At the r²SCAN+rVV10 level, glassy gallium indium zinc oxide (In/(Ga+In+Zn) = 0.23, Zn/(Ga+In+Zn) = 0.22) (remark: a learned potential made the glass) shows an ε$_∞$ of 3.89 and a static relative permittivity of 13.5.
At the r²SCAN+rVV10 level, a-Zn$_{24.3}$In$_{16.3}$Sn$_{3.5}$O$_{55.8}$ (remark: a learned potential made the glass) shows an ε$_∞$ of 4.44 and a static relative permittivity of 14.5.
According to r²SCAN+rVV10, a-Sn$_{21.5}$In$_{8.9}$Mg$_{6.7}$O$_{63}$ (remark: a learned potential made the glass) has an ε$_∞$ of 4.14 and a static relative permittivity of 14.7.
At the r²SCAN+rVV10 level, amorphous Hf74Ti26 oxide (remark: a learned potential made the glass) shows an ε$_∞$ of 4.75 and a static relative permittivity of 22.2.